## C₁₂H₁₂Cl₄Cu₂N₆ (space group C2/c), (110) surface, top layer H, then H (out of CH₂), N, H, CH (out of CH₂), C and 2 C, from the bulk band edges
r2SCAN+rVV10 results
ionization potential: 5.39 eV